Simulation summary

Pd replacing Ti in antiferrodistortive STO (charge -1, spin 1/2, about C1 symmetry, nucleus: O with 1 Ti at 1.94 Å, 1 Pd at 1.99 Å and 4 Sr at 2.62 to 2.89 Å, 1.99 Å from the atom with the most spin) was studied in PBEsol on HSE06 geometries (remark: some of the distortion may be the host's own), where its isotropic ¹⁷O hyperfine coupling a equals -15.3 MHz, its axial ¹⁷O hyperfine coupling b (A∥ = a + 2b) equals -2.90 MHz, its quadrupole coupling eQVzz/h of ¹⁷O equals -5.84 MHz and its net spin on the atom (in its Voronoi cell) equals 0.016 electrons.

Lu on Hf's site in monoclinic HfO2 (P21/c) (charge 0, spin 1/2, about C1 symmetry, nucleus: O with 3 Hf at 2.04 to 2.16 Å, 2.71 Å from the atom with the most spin) was studied in DD-PBE0 on HSE06 geometries (remark: a lower, rearranged state exists), where its isotropic ¹⁷O hyperfine coupling a equals -10.8 MHz, its axial ¹⁷O hyperfine coupling b (A∥ = a + 2b) equals -13.1 MHz, its quadrupole coupling eQVzz/h of ¹⁷O equals -1.49 MHz and its net spin on the atom (in its Voronoi cell) equals 0.076 electrons.